Simulation summary

crystal; symmetry; method; energy of formation [eV/atom]; experiment
NaMgBrCl2; #62; DFT (r2SCAN); -2.0; -
RhPS; Pbca; r2SCAN+rVV10; -0.9; -
L12 Ni3Sn; -; DFT (PBEsol); -0.2; Ni3Sn (P63/mmc): formation enthalpy -97.3 kJ/mol (298 K)
Rb6Sn2O7; #4; DFT (r2SCAN); -1.7; -
Na3MgHgSbO6; C2; DFT (r2SCAN); -1.8; -
CuPd3O4; #58; r2SCAN+rVV10; -0.7; -
La4Ga3AlO12; P-1; hybrid DFT (HSE06); -3.0; -
WSb2O6; #7; hybrid DFT (HSE06); -1.7; -
Al3SiCN3; #156; DFT (r2SCAN); -1.3; -
ScPt3Ga6; #193; DFT (r2SCAN); -0.6; -
GeSiTe3; #148; r2SCAN+D4; -0.1; -
In(TeO3)Br; #62; r2SCAN+rVV10; -1.3; -